DFT results

Formula & Symmetry & Case & experiment & Method & Remark & Result \\
\hline
RuBi2FeO6 & C2/m & - & - & PBEsol & - & theoretical density 9.194 g/cc; average nearest-neighbor distance ⟨d_NN⟩ 2.012 angstrom; lattice parameter a 5.698 angstrom; b 5.325 angstrom; c 7.988 angstrom; ∠(a, c) of the conventional cell 90.76 degrees \\
ordered AlP0.4As0.6 & R3m, no. 160 & - & - & GFN1-xTB (tight binding) & - & G_VRH 31.59 GPa; polycrystalline Young's modulus (Hill) 82.10 GPa; single-crystal elastic constant C11 118.4 GPa; single-crystal elastic constant C12 47.09 GPa; single-crystal elastic constant C13 39.07 GPa; single-crystal elastic constant C33 126.6 GPa \\
InGa2Al2P5 & Imm2 & - & - & HSE06 & - & calculated lowest direct band-gap energy E_dir 2.251 eV \\
BaSrHfPbO6 & F-43m & on the lattice of BaSrHfTiO6 & - & SCAN & - & electron band mass 0.39 m_0 \\
α-Fe & - & - & a = 2.86 Å (α, bcc, 293 K), density 7.9 g/cm³ (99.95% pure) & PBEsol & - & lattice parameter a 2.788 angstrom; theoretical density 8.559 g/cc; average nearest-neighbor distance ⟨d_NN⟩ 2.414 angstrom \\
SrCaTi2O6 & P4/mmm, no. 123 & - & - & LDA & - & calculated bandgap 1.78 eV \\
ordered Ga0.75Al0.25N & P-43m, no. 215 & (001) in-plane biaxial strain of +1.6% & - & vdW-DF & without LO-TO splitting & highest optical phonon frequency at Γ 655 cm^-1 \\
PtCo2Ni & P3m1 & -2.4% uniaxial strain along [1-100] & - & MACE-MPA-0 (machine-learned potential) & - & strain energy per atom 6.206 meV/atom; uniaxial stress (tension positive) -6.619 GPa \\
Ag & Fm-3m & +1.2% uniaxial strain along [110] & - & PBE & - & strain energy per atom 0.533 meV/atom; uniaxial stress (tension positive) 0.906 GPa \\
TaVN2 & P-6, no. 174 & [1-100] axis strained uniaxially by +0.75% & - & PET-OMAD-S (machine-learned potential) & - & strain energy per atom 0.608 meV/atom; uniaxial stress (tension positive) 2.634 GPa \\
Zr2HfO6 & I4/mmm & at 6 GPa & - & PET-OMat-S (machine-learned potential) & - & volume 10.8 Å^3/atom \\
Hg2O & Pn-3m, no. 224 & - & - & PBE & doubtful & DOS within ~0.2 eV of E_F 0.240 states/eV per atom \\
LiRuGa2 & Fm-3m & - & - & r2SCAN & - & DOS within ~0.2 eV of E_F 0.407 states/eV per atom; mean magnitude of the group velocity on the Fermi surface 7.254 10⁵ m/s \\
Ru2PbSi & P21, no. 4 & - & - & MACE-MPA-0 (machine-learned potential) & - & formation energy 0.05 eV/atom \\
InGaO3 & R32, no. 155 & strained +3% in shear between [0001] and [1-100] & - & MACE-MPA-0+D3(BJ) (machine-learned potential) & - & strain energy per atom 2.210 meV/atom; stress in shear 2.067 GPa \\
GeAl2 & P-3m1, no. 164 & - & - & PBEsol & - & volume 16.9 Å^3/atom \\
cubic PbTiO3 & - & starting symmetry: Pmmm & - & LDA & - & total-energy difference E − E_P4mm 17.44 meV/atom \\
GeHfO3 & I4/m, no. 87 & - & - & PBE & doubtful: it includes the strain energy of another functional's geometry & formation energy -2.35 eV/atom \\
Ga4Cl7 & R-3m, no. 166 & at a pressure of 2 GPa & - & r2SCAN & - & relative change in volume ΔV/V_0 -9.923 % \\
YLuSi2O7 & C2 & - & - & MACE-MPA-0 (machine-learned potential) & without LO-TO splitting & highest optical phonon frequency at Γ 1039 cm^-1 \\
Mn2Ag4GaPb & R-3m, no. 166 & - & - & PET-OMat-S (machine-learned potential) & - & softest optical mode frequency at q = 0 (negative if unstable) 34.25 cm^-1 \\
MoAs & P63/mmc, no. 194 & - & - & r2SCAN & - & theoretical density 8.755 g/cc; average nearest-neighbor distance ⟨d_NN⟩ 2.555 angstrom; lattice parameter a 3.346 angstrom; c 6.686 angstrom; average of the 6 shortest interatomic distances from the As site 2.555 angstrom \\
2H-SiC & P63mc & - & band gap 3.3 eV (2H, 298 K, indirect, approximate) & HSE06@PBE & - & calculated bandgap 3.20 eV \\
Sc4AlInN6 & C2/m, no. 12 & [010] axis strained uniaxially by +0.5% & - & PET-OMAD-S (machine-learned potential) & - & volume 11.0 Å^3/atom \\
Pb2SnNb3O9 & P-3m1, no. 164 & (0001) in-plane biaxial strain of +0.8% & - & PBEsol & - & calculated bandgap 0.00 eV \\
ordered CdSe0.5Te0.5 & R3m, no. 160 & under biaxial strain of +2.4% in the (0001) plane, other dimensions fixed & - & PBE & - & calculated bandgap 0.17 eV \\
Mg2CdZnO4 & P3m1, no. 156 & P3m1 site ordering, fraction of unlike pairs = 10% & - & PBE & - & volume 13.4 Å^3/atom \\
MoAg & Cmme, no. 67 & - & - & EAM (force field) & - & softest optical mode frequency at q = 0 (negative if unstable) 29.55 cm^-1 \\
Sr2SnTiO6 & P4/mmm, no. 123 & - & - & rSCAN & doubtful: it includes the strain energy of another functional's geometry & formation energy -2.99 eV/atom \\
Ba2MnReSb4 & I-4m2 & +1.5% uniaxial strain along [110], other dimensions held & - & PBE & - & average nearest-neighbor distance ⟨d_NN⟩ 3.005 angstrom; shortest Re nearest-neighbour distance 2.696 angstrom; longest Re bond length in the first coordination shell 2.696 angstrom \\
CrTiCN & Cm, no. 8 & - & - & PET-OMat-S (machine-learned potential) & - & formation energy -0.75 eV/atom \\
TaSi7C8 & R3m, no. 160 & - & - & MACE-MPA-0 (machine-learned potential) & - & G_VRH 119.5 GPa; polycrystalline Young's modulus (Hill) 300.4 GPa; single-crystal elastic constant C11 391.1 GPa; single-crystal elastic constant C12 127.9 GPa; single-crystal elastic constant C13 93.97 GPa; single-crystal elastic constant C33 441.6 GPa \\